{"formula": "WMoC", "sg": "P21212", "xc": "r2SCAN", "lattice constant a [Å]": 4.722, "lattice constant b [Å]": 5.206, "lattice constant c [Å]": 6.065}
{"formula": "Mg3ZnO4", "sg": "Cmmm", "xc": "PBE", "lattice constant a [Å]": 6.035, "lattice constant b [Å]": 8.538, "lattice constant c [Å]": 3.023}
{"formula": "Li2Si2O5", "sg": "Ccc2", "case": "substitutional Cd on the Li site (Cd_Li), dopant: Cd, 12.5%", "xc": "PBEsol", "lattice constant a [Å]": 5.877, "lattice constant b [Å]": 14.86, "lattice constant c [Å]": 4.871, "mean distance from the doped site to its 4 nearest neighbours [Å]": 2.371, "change in volume per atom [%]": 3.562}
{"formula": "MoP", "sg": "P6_3/mmc", "case": "substitutional C on the P site (C_P), dopant: C, 25%", "xc": "PBEsol", "lattice constant a [Å]": 3.101, "lattice constant c [Å]": 12.55, "mean distance from the doped site to its 6 nearest neighbours [Å]": 2.256, "change in volume per atom [%]": -7.540}
{"formula": "Co3V2Si4", "sg": "P-3m1", "xc": "PBEsol", "lattice constant a [Å]": 3.742, "lattice constant c [Å]": 9.607}
{"formula": "WN", "sg": "P6_3/mmc", "case": "substitutional In on the W site (In_W) (site 2 of 2), substituted fraction x = 1/16", "xc": "PBE", "lattice constant a [Å]": 2.863, "lattice constant c [Å]": 11.81, "mean distance from the doped site to its 6 nearest neighbours [Å]": 2.401, "change in volume per atom [%]": 1.996}
{"formula": "MgHgZn2S4", "sg": "P3m1", "xc": "PBE", "lattice constant a [Å]": 3.983, "lattice constant c [Å]": 13.11}
{"formula": "ordered Hf0.5Zr0.25Ti0.25O2", "sg": "P-42m", "case": "substitutional Y on the Hf site (Y_Hf), substituted fraction x = 1/4", "xc": "PBEsol", "lattice constant a [Å]": 5.093, "lattice constant c [Å]": 5.062, "mean distance from the doped site to its 8 nearest neighbours [Å]": 2.325, "change in volume per atom [%]": 3.282}
{"formula": "GaN", "case": "substitutional Si on the Ga site (Si_Ga), dopant: Si, 5.56%", "xc": "PBEsol", "lattice constant a [Å]": 3.180, "lattice constant c [Å]": 5.194, "mean distance from the doped site to its 4 nearest neighbours [Å]": 1.787, "change in volume per atom [%]": -0.023}
{"formula": "Sc2O3", "sg": "C2/m", "xc": "r2SCAN", "lattice constant a [Å]": 11.82, "lattice constant b [Å]": 3.152, "lattice constant c [Å]": 6.757}
{"formula": "C15 ZrV2", "sg": "Fd-3m", "case": "Ta substituting for V, 1 in 16", "xc": "PBE", "lattice constant a [Å]": 7.393, "mean distance from the doped site to its 6 nearest neighbours [Å]": 2.698, "change in volume per atom [%]": 1.480}
{"formula": "C", "sg": "Fd-3m", "xc": "PBE", "lattice constant a [Å]": 3.572, "density [g/cm³]": 3.502, "mean distance to the nearest neighbour [Å]": 1.547, "mean distance from C to its 4 nearest neighbours [Å]": 1.547, "experiment": "a = 3.559 Å (diamond), density 3.5 g/cm³ (diamond, CVD)"}
{"formula": "NbPtSSe3", "sg": "P3m1", "xc": "PBE+D3(BJ)", "lattice constant a [Å]": 3.567, "lattice constant c [Å]": 11.15}
{"formula": "TaSi4C5", "sg": "Cm", "xc": "PBE", "lattice constant a [Å]": 5.457, "lattice constant b [Å]": 3.150, "lattice constant c [Å]": 13.29, "density [g/cm³]": 5.188, "mean distance to the nearest neighbour [Å]": 1.921, "mean distance from Ta to its 4 nearest neighbours [Å]": 2.076}
{"formula": "ordered AlSe0.5S0.5", "sg": "P-6m2", "case": "substitutional Sb on the Se site (Sb_Se), substituted fraction x = 1/8", "xc": "PBE+D3(BJ)", "lattice constant a [Å]": 3.629, "lattice constant c [Å]": 16.31, "mean distance from the doped site to its 3 nearest neighbours [Å]": 2.677, "change in volume per atom [%]": 1.283}
{"formula": "ordered Sc0.5In0.25Ga0.25N", "sg": "Cmmm", "xc": "PBE", "lattice constant a [Å]": 6.373, "lattice constant b [Å]": 9.174, "lattice constant c [Å]": 3.165, "density [g/cm³]": 5.931, "mean distance to the nearest neighbour [Å]": 2.210, "mean distance from Ga to its 6 nearest neighbours [Å]": 2.196}
{"formula": "ZrOs2", "sg": "P6_3/mmc", "xc": "r2SCAN", "lattice constant a [Å]": 5.199, "lattice constant c [Å]": 8.580, "experiment": "a = 5.189, c = 8.526 Å (MgZn2 type (C14))"}
{"formula": "CdPtF6", "sg": "R-3", "case": "In substituting for Cd, 1 in 4", "xc": "PBEsol", "lattice constant a [Å]": 5.209, "lattice constant c [Å]": 14.52, "mean distance from the doped site to its 6 nearest neighbours [Å]": 2.116, "change in volume per atom [%]": 1.545}
{"formula": "RuO2", "sg": "P4_2/mnm", "case": "substitutional As on the O site (As_O), substituted fraction x = 1/16", "xc": "PBEsol", "lattice constant a [Å]": 4.590, "lattice constant c [Å]": 3.092, "mean distance from the doped site to its 3 nearest neighbours [Å]": 2.245, "change in volume per atom [%]": 5.424}
{"formula": "Sn2SSe", "sg": "Amm2", "xc": "r²SCAN+rVV10", "lattice constant a [Å]": 4.155, "lattice constant b [Å]": 4.172, "lattice constant c [Å]": 11.66, "density [g/cm³]": 5.726, "mean distance to the nearest neighbour [Å]": 2.638, "mean spacing of the layers [Å]": 5.829}
{"formula": "In2SeS", "sg": "R3m", "xc": "PBE+D3(BJ)", "lattice constant a [Å]": 3.956, "lattice constant c [Å]": 24.47}
{"formula": "GeCSi6", "sg": "R3", "xc": "PBE", "lattice constant a [Å]": 8.949, "lattice constant c [Å]": 5.551}
{"formula": "CoFe2O4", "sg": "Fd-3m", "xc": "PBE", "lattice constant a [Å]": 8.137, "density [g/cm³]": 5.785, "experiment": "a = 8.388 Å (spinel, powder), density 5.29 g/cm³ (spinel, X-ray density)"}
{"formula": "NiCuAl", "sg": "I4mm", "xc": "PBEsol", "lattice constant a [Å]": 2.909, "lattice constant c [Å]": 8.275, "density [g/cm³]": 7.076, "mean distance to the nearest neighbour [Å]": 2.452, "shortest distance between two atoms [Å]": 2.432}
{"formula": "ordered W0.25Mo0.75Se0.5Te1.5", "sg": "Imm2", "xc": "rVV10", "lattice constant a [Å]": 3.536, "lattice constant b [Å]": 28.18, "lattice constant c [Å]": 6.114}
{"formula": "SrCu2O2", "sg": "I4_1/amd", "case": "substitutional N on the O site (N_O), dopant: N, 12.5%", "xc": "r2SCAN", "lattice constant a [Å]": 5.472, "lattice constant c [Å]": 9.865, "mean distance from the doped site to its 2 nearest neighbours [Å]": 1.798, "change in volume per atom [%]": 0.765}
{"formula": "hexagonal Ni2P", "xc": "PBE", "lattice constant a [Å]": 5.881, "lattice constant c [Å]": 3.364, "density [g/cm³]": 7.335, "mean distance to the nearest neighbour [Å]": 2.261, "mean distance from Ni to its 4 nearest neighbours [Å]": 2.337, "experiment": "a = 5.864 Å (Ni2P type, 298 K, powder XRD), density 7.33 g/cm³ (hexagonal, theoretical density)"}
{"formula": "ordered GeSe0.5Te0.5", "sg": "P3m1", "case": "substitutional In on the Ge site (In_Ge) (site 6 of 6), substituted fraction x = 1/18", "xc": "r2SCAN", "lattice constant a [Å]": 4.059, "lattice constant c [Å]": 21.81, "mean distance from the doped site to its 6 nearest neighbours [Å]": 3.040, "change in volume per atom [%]": 0.892}
{"formula": "Hf5TiN6", "sg": "P-3m1", "xc": "PBE", "lattice constant a [Å]": 3.190, "lattice constant c [Å]": 15.56}
{"formula": "HfZrTiN3", "sg": "C2", "case": "C substituting for N (site 2 of 3), 1 in 15", "xc": "PBE", "lattice constant a [Å]": 5.504, "lattice constant b [Å]": 9.510, "lattice constant c [Å]": 3.174, "mean distance from the doped site to its 6 nearest neighbours [Å]": 2.220, "change in volume per atom [%]": 0.467}
{"formula": "δ-GaSe", "sg": "P6_3mc", "case": "substitutional Si on the Ga site (Si_Ga) (site 1 of 4), dopant: Si, 12.5%", "xc": "rev-vdW-DF2", "lattice constant a [Å]": 3.819, "lattice constant c [Å]": 31.65, "mean distance from the doped site to its 4 nearest neighbours [Å]": 2.419, "change in volume per atom [%]": 0.090}
{"formula": "Bi2OSe2", "sg": "P4/nmm", "xc": "PBEsol", "lattice constant a [Å]": 4.025, "lattice constant c [Å]": 14.59, "density [g/cm³]": 8.317, "mean distance to the nearest neighbour [Å]": 2.584, "shortest distance between two atoms [Å]": 2.360}